Computed values

the reaction Mo(C6H6)(NH2)* → Mo(C6H6)* + NH2* on Mo/N-terminated β-Mo2N(001) by harmonic transition-state theory on rev-vdW-DF2 (remark: this method missed its lab check on barriers) => log10 of the forward rate constant in s⁻¹ at 200 °C 5.6, log10 of the forward rate constant in s⁻¹ at 300 °C 6.9, log10 of the forward rate constant in s⁻¹ at 400 °C 7.8, log10 of the reverse rate constant in s⁻¹ at 300 °C, per site at unit coverages 9.0